DFT results

When Ga8Pd7Co8Hf6 (R3m, No. 160) is calculated with PBE, the formation energy is -0.36 eV/atom.
We ran PBEsol on CuCo4Ta2Ti3 (P4mm, No. 99) and found that its formation energy is -0.23 eV/atom.
We ran MACE-MPA-0 (machine-learned potential) on tricopper silicide (Cu3Si) (P-6m2, No. 187) and found that its formation energy is 0.04 eV/atom. In the lab, Cu3Si (phase not stated) shows a formation enthalpy of -13.6 kJ/mol.
When HfGeSiN4 (Cm, No. 8) is calculated with PET-OMAD-S (machine-learned potential), the formation energy is -0.82 eV/atom.
When Ti2CaSrO6 (Amm2, No. 38) is calculated with r2SCAN, the formation energy is -3.42 eV/atom.
When Cd4Se3Te (P3m1, No. 156) is calculated with r2SCAN (remark: doubtful: it includes the strain energy of another functional's geometry), the formation energy is -0.68 eV/atom.
We ran PBEsol on WNb3O8 (Cmmm, No. 65) and found that its formation energy is -2.47 eV/atom.
When Al3GaAs4 (Cm, No. 8) (Cm order with 46% unlike pairs) is calculated with PBE (remark: doubtful: it includes the strain energy of another functional's geometry), the formation energy is -0.46 eV/atom.